ZrTiN2 (space group R-3m), (11-20) surface, 6.3 Å film | PBE | surface formation energy: 2.6 J/m^2